DFT results

Formula, Case, Theory, Remark, Quadrupole coupling C_Q of ⁷¹Ga [MHz]
InGaZnO4 with an amorphous structure, "Ga atom (bonded to 4 O; 2.98 Å from the defect) at interstitial H (charge -1; as a hydroxyl; nearest metals Zn at 2.5 Å, Ga at 2.6 Å, Ga at 2.6 Å, Zn at 2.7 Å and In at 3.0 Å)", LAK on r2SCAN geometries, "such values missed their lab check; a learned potential made the glass; it may ionize in a larger cell; metals trap two of the electrons, and in HSE06 such forms are almost never as stable as charge +1; includes a lasting rearrangement of the glass", 18.8